First-principles data

At the r²SCAN+rVV10 with HSE06 band edges level, a Te-on-S antisite defect (Te_{S}) in monoclinic Ag2HgSnTe3S (Cm) (in the growth regime where the defect forms most readily) (remark: Its formation energy is below zero at every Fermi level, so either the crystal takes up this defect in bulk, or a competing phase that would limit it isn't listed) shows an E_form (EF at midgap) of -0.11 eV.
According to HSE06, interstitial H in CsCdP3O9 (Pnma) has an ε(-/+) − Ev of 3.98 eV and an Ec − ε(-/+) of 2.44 eV.